Calculated properties

According to r²SCAN, trigonal ZnBeSe2 (P3m1, no. 156) has an electrons per atom (filled shells, Zn 3d) of 10, a band centre from the valence band top (filled shells, Zn 3d) of -6.60 eV, an electrons per atom (filled shells, Se 4p) of 4.8 and a band centre from the valence band top (filled shells, Se 4p) of -2.86 eV. According to r²SCAN, tetragonal Y2Pd5Cu2Zn (P4/mbm, no. 127) has a resistivity times mean free path along worst axis of 29.7 ×10⁻¹⁶ Ω m².